First-principles data

Formula; Case; Method; Remark; Result
Ge–Ge oxidation by H2O2(aq) in the GeH2(GeH3)-GeH3 cluster model of Ge; extra explicit H2O: 4, etchant: 1 mol/L, mechanism: one-step oxidation; PBE0-D3(BJ)/SMD//B3LYP-D4; this method missed its lab check; "Gibbs energy of the reactant complex relative to the separated reactants (25 °C) 23.9 kJ/mol; Gibbs energy of the transition state relative to the separated reactants (2 Ge-O bonds form, Ge-Ge breaks and O-O breaks, 25 °C) 155.7 kJ/mol; Gibbs energy of the product complex relative to the separated reactants (25 °C) -316.6 kJ/mol"
amorphous In-Zn oxide (In:Zn = 1:5); Zn atom (bonded to 4 O at 1.94 to 1.99 Å), defect-free, quenched sample 4; r2SCAN; "such values missed their lab check; a learned potential made the glass"; "quadrupole coupling C_Q of ⁶⁷Zn 8.4 MHz; field-gradient asymmetry η 0.84"